Calculated properties

DFT-r2SCAN gives Hf4C3N (R-3m) an elastic constant (C11) of 522 GPa, an elastic constant (C12) of 118 GPa, an elastic constant (C13) of 120 GPa, an elastic constant (C33) of 509 GPa, an elastic constant (C44) of 202 GPa and an elastic constant (C14) of -0.6 GPa.
DFT-r2SCAN gives EuCu2Ge2 (I4/mmm) a states at the Fermi level of 0.50 per eV per atom.
DFT-r2SCAN gives Ca3Cu7Si4 (C2/m) an electrons per atom (filled shells, Cu 3d) of 9.7, a band centre from the Fermi level (filled shells, Cu 3d) of -3.54 eV, an electrons per atom (filled shells, Si 3p) of 3.7 and a band centre from the Fermi level (filled shells, Si 3p) of -3.16 eV.
DFT-r2SCAN predicts that Cr4ZnC2P (P-6m2) has a nearest neighbours (Cr–C) of 1.99 Å, a nearest neighbours (Cr–P) of 2.41 Å and a nearest neighbours (Cr–Zn) of 2.73 Å.
DFT-r2SCAN gives Ni2Zn (C2/m) a field gradient Vzz (Zn) of -1.16 ×10²¹ V/m², a field gradient's asymmetry (Zn) of 0.45, a quadrupole coupling size (Zn) of 3.43 MHz and a highest NQR line (Zn) of 0.991 MHz.
DFT-r2SCAN predicts that Pt7CuBi2Sb2 (I4/mmm) has a permittivity at 633 nm (ε1) of -11 and a permittivity at 633 nm (ε2) of 20.
r²SCAN+rVV10 gives La6RuBr10 (P-1) an electrons per atom (filled shells, La 5d) of 1.8, a band centre from the valence band top (filled shells, La 5d) of -3.11 eV, an electrons per atom (filled shells, La 4f) of 0.2, a band centre from the valence band top (filled shells, La 4f) of -2.86 eV, an electrons per atom (filled shells, Ru 4d) of 7.1 and a band centre from the valence band top (filled shells, Ru 4d) of -2.16 eV.
r²SCAN+U+rVV10 predicts that CsNpVBr6 (P312) has a volume of 39 Å³/atom.
DFT-r2SCAN predicts that Sr2Ir3PtAs4 (P-4m2) has a resistivity times mean free path along worst axis of 62.1 ×10⁻¹⁶ Ω m².
DFT-r2SCAN gives TiNbAu6 (C2/m) a nearest neighbours (Ti–Au) of 2.82 Å, a nearest neighbours (Au–Au) of 2.84 Å and a nearest neighbours (Nb–Au) of 2.85 Å.
r²SCAN+rVV10 gives orthorhombic germanium monosulfide (Pnma) a gap slope with pressure of -37.2 meV/GPa, a calculated gap slope with log volume of 0.97 eV, a calculated least direct gap slope with log volume of 0.97 eV and a hydrostatic bulk modulus of 26.1 GPa. Experiment gives GeS (Pnma) a bulk modulus of 40.7 GPa (alpha-SnS type).
r²SCAN+rVV10 gives CsLiTiCl6 (P312) a distance to the next valence band of 0.00 eV.